First-principles data

WTiS₂Se₂ [No. 156] was studied in r2SCAN+D3(BJ), where its density of states within about 0.2 eV of the Fermi energy equals 0.260 states/eV per atom.